First-principles data

Q: What does DFT (PBEsol) give for In3AlSbP2As (Ima2)?
A: The alloy formation enthalpy from the Amm2 parent compounds In3AlP3As and In3AlSb3As is 34.26 meV atom⁻¹.

Task: estimate the r2SCAN meta-GGA result for In6Al2Sb5PAs2 (Imm2).
Answer: alloy formation enthalpy from the Amm2 parent compounds In3AlP3As and In3AlSb3As 21.52 meV atom⁻¹